Simulation summary

an extra K atom in amorphous Y2Si2O7, charge +1, mean over cells' lowest sites | r²SCAN (remark: this method missed its lab check; a learned potential made the glass) | distance from K to its nearest atom: 2.51 Å